{"formula": "adsorbed Ir atom on I-covered Ir(111) (I coverage 5.8 nm⁻²)", "case": "1.03 nm² cell", "xc": "rev-vdW-DF2", "shortest Ir_ads–Ir_surf distance [Å]": 2.59}